BN (space group P-6m2), Au substituting for B (site 1 of 2), 12.5% Au
functional: DFT (LDA)
remark: doubtful
total spin magnetic moment of the cell: 0.389 μ_B
maximum spin magnetic moment on a single atom: 0.094 μ_B